Simulation summary

HSE06 (relaxed in HSE06) run on N on O's site in amorphous InGaZnO4 (cooled at 270 K/ps), at an O site originally bonded to Zn at 1.87 Å, Zn at 1.98 Å, In at 2.08 Å, In at 2.22 Å (remark: a learned potential made the glass; not checked against measurements, and a related check on crystals missed; one site in one model; includes a lasting rearrangement of the glass) finished: (+/0) level's depth below the conduction band minimum = 0.41 eV, (+/-) level relative to the valence band maximum = 1.69 eV, (+/0) level relative to the valence band maximum = 1.99 eV
DFT (r2SCAN) run on amorphous InGaZnO_x (In/Ga/Zn molar ratio 3/1/2), H atom (of a hydroxyl; nearest O at 0.999 and 1.68 Å; its O has In at 2.20 Å (which has 6 O), In at 2.23 Å (6 O), In at 2.27 Å (5 O)) at interstitial H (charge +1; as a hydroxyl; nearest metals In at 2.6 Å, In at 2.6 Å, In at 2.7 Å, Ga at 2.8 Å and Ga at 2.9 Å) (remark: such values missed their lab check, which had only other elements; a learned potential made the glass) finished: ²H quadrupole coupling C_Q (eQV_zz/h) = 0.194 MHz, quadrupolar asymmetry = 0.06
LAK + Boltzmann transport with a constant mean free path run on Al₂MgSi₂ (space group #164), at the r2SCAN equilibrium geometry (remark: not checked against measurements) finished: transverse ordinary magnetoresistance Δρ/ρ0 (three-axis mean, B × mean free path = 100 T·nm) = 4.2 %, transverse ordinary magnetoresistance Δρ/ρ0 (three-axis mean, B × mean free path = 1000 T·nm) = 130 %, orbital LMR at B × MFP = 100 T nm (mean of three axes) = 1.2 %, orbital LMR at B × MFP = 1000 T nm (mean of three axes) = 10 %
LAK + Boltzmann transport with a constant mean free path run on half-Heusler MgNiSb (space group F-43m), r2SCAN structure (remark: the same calculation in r2SCAN missed its lab check) finished: initial slope dρ_H/dB of the ordinary Hall resistivity at 295 K (negative if electron-like) = 2.24 ×10⁻¹⁰ m³/C